{"compound": "GeSn5N8", "space_group": "R-3m", "method": "PET-MAD-S 1.6 (machine-learned potential)", "elastic stiffness coefficient c44 [GPa]": 91.69, "Voigt-Reuss-Hill Poisson ratio ν_VRH": 0.261, "Vickers hardness HV from an empirical formula [GPa]": 16.15, "polycrystalline longitudinal sound velocity [km/s]": 6.728, "vt (polycrystal) [km/s]": 3.828, "Debye temperature from elastic constants [K]": 543.8}